DFT results

When ordered FeGa0.25Al0.75 (Pmmm) is calculated with r2SCAN, the avg. Bader vol. (Fe) is 14.8 Å³, the avg. Bader vol. (Ga) is 15.9 Å³ and the avg. Bader vol. (Al) is 9.0 Å³.
When Fe3Co (P4/nmm) is calculated with r2SCAN, the site-resolved magnetic moment (Co) is 2.01 Bohr magnetons.